Calculated properties

Within vdW-DF2, adsorbed WF6 on clean TaC(100) (coverage 0.78 per nm², intact) is found to have a shortest bond from adsorbate W to surface C of 2.09 Å.